First-principles data

FePd3Au (space group C2/c), (001) surface, 6.7 Å film / r2SCAN / D(E) averaged from about 0.2 eV below to about 0.2 eV above EF: 0.613 states/eV per atom / spin polarization ratio near the Fermi energy: -52.27 % / max. atomic spin moment ms: 3.609 μ_B
orthorhombic yttrium palladium germanide (YPdGe2) (space group Cmcm), (001) surface plane, 8.5 Å thick layer / mBEEF / D(E) averaged from about 0.2 eV below to about 0.2 eV above EF: 0.431 states/eV per atom
rhombohedral copper aluminum selenide (CuAlSe2) (space group R3m), (11-20) surface plane, 11.9 Å thick layer / rMS-RPBEl / calculated band gap: 0.68 eV [observed: bulk CuAlSe2 (chalcopyrite, I-42d): band gap 2.7 eV (direct)]
cubic magnesium scandium sulfide (MgSc3S) (space group Pm-3m) / LDA / Voigt-Reuss-Hill Poisson ratio ν_VRH: 0.233
cubic Nb-Mn-Ru-Ir compound NbMnRuIr (space group F-43m), neutral Nb-on-Ru antisite (Nb_Ru), relative to the pure elements, supercell of 32 atoms / MACE-MPA-0 (machine-learned potential) / formation enthalpy: 0.47 eV
triclinic tantalum platinum germanide (Ta4Pt5Ge5) (space group P1), Si replacing Ge (Si_Ge) (9-fold site), 1-in-10 replacement / HSE06 / calculated max. energy gap near EF: 1.656 eV / calculated highest occupied to lowest unoccupied eigenvalue gap: 1.656 eV
trigonal TaPtSSe3 (space group P3m1), neutral vacancy on the Se sublattice (V_Se) (site 3 of 3), relative to the pure elements, supercell of 24 atoms / HSE06+D3(BJ) (remark: doubtful: it includes the strain energy of another functional's geometry) / formation enthalpy: 2.39 eV
L12 Pt3Ag (space group Pm-3m), Nb replacing Pt (Nb_Pt), 1-in-24 replacement / r2SCAN / D(E) averaged from about 0.4 eV below to about 0.4 eV above EF: 0.701 states/eV per atom
rhombohedral MgLa2GeO6 (space group R-3) / r2SCAN / calculated max. energy gap near EF: 4.885 eV / calculated highest occupied to lowest unoccupied eigenvalue gap: 4.885 eV
Ti3WZn2 (space group P4/mmm), Hg substituting for Zn, 1 in 8 / SG4 / D(E) averaged from about 0.4 eV below to about 0.4 eV above EF: 0.887 states/eV per atom
monoclinic YSeO3F(010) surface (space group P2_1/m), 7.0 Å thick layer / r2SCAN+D3(BJ)-ATM / conduction band minimum below the vacuum level: 2.18 eV
TaCuZn2 (space group P4mm), Li substituting for Zn (next to 4 Ta and 8 Zn), 1 in 16 / r2SCAN / substitution energy: 0.46 eV
ZrTe (space group P-6m2) / r2SCAN+D3(BJ)-ATM+SOC / D(E) averaged from about 0.4 eV below to about 0.4 eV above EF: 0.224 states/eV per atom
tetragonal La-Zr-Ir compound LaZr2Ir2 (space group I4/mmm) / PBEsol / D(E) averaged from about 0.4 eV below to about 0.4 eV above EF: 0.746 states/eV per atom
zinc-blende BeSe (space group F-43m), Co substituting for Be, 1 in 16 / PBEsol / substitution energy: 2.13 eV
monoclinic Ag-In compound Ag4In5 (space group C2/m), Zn replacing In (Zn_In) (10-fold site), 1-in-15 replacement / PBEsol / a: 10.60 Å / unit-cell parameter b: 3.313 Å / lattice constant c: 11.43 Å / average distance from the dopant site to its 10 nearest neighbors: 2.919 Å / relative variation of the volume per atom: -2.165 %
monoclinic SrTeH6 (space group C2/m) / LDA / formation enthalpy: 0.15 eV atom⁻¹
monoclinic cadmium zinc sulfide (Cd2Zn3S5) (space group Cm), (010) surface plane, 3.9 Å thick layer / r2SCAN / surface formation energy: 0.40 J/m^2
Mg2PdGa8 (space group P4/mmm) / r2SCAN / a: 4.183 Å / lattice constant c: 11.11 Å
monoclinic Mn-Fe-Pd-Ni compound MnFe3PdNi (space group Pm), Co replacing Pd (Co_Pd), 1-in-6 replacement / PBEsol (remark: doubtful: a reported test of magnetic order or of stability may not show what is said of it) / total spin moment per cell: 32.91 μ_B / max. atomic spin moment ms: 2.465 μ_B
Ru3GaAl2 (space group Cmmm), (010) surface, 19.0 Å film / r2SCAN+SOC / vacuum work function: 4.81 eV
cubic barium yttrium gold oxide (Ba2YAuO6) (space group Fm-3m), Cl replacing O (Cl_O), 1-in-24 replacement / r2SCAN / average distance from the dopant site to its 2 nearest neighbors: 2.364 Å / relative variation of the volume per atom: 3.697 %
monoclinic Sb2SSeI2 (space group Pm), atomically thin sheet, 1-layer slab / HISS+SOC / calculated lowest direct bandgap: 2.201 eV / harmonic average of the effective mass of holes over crystal directions: 0.755 m_e
HfGaAl (space group P4/nmm), (100) surface, 9.6 Å film / HSE06 / D(E) averaged from about 0.2 eV below to about 0.2 eV above EF: 0.453 states/eV per atom